First-principles data

We ran r²SCAN+U on CaVP2O7 (space group P-1) and found that its average spin moment per V atom including induced moments is 3 Bohr magnetons.